clean α-Al₂O₃(0001) surface, Si atom (bonded to 4 O) of intact adsorbed Si(OEt)4, coverage 0.73 per nm²; PBEsol ΔSCF on r2SCAN+rVV10 geometries (remark: not checked against measurements); core-level Si 2p3/2 binding-energy shift (relative to Si bonded to 4 O in gaseous Si(OEt)4) 0.80 eV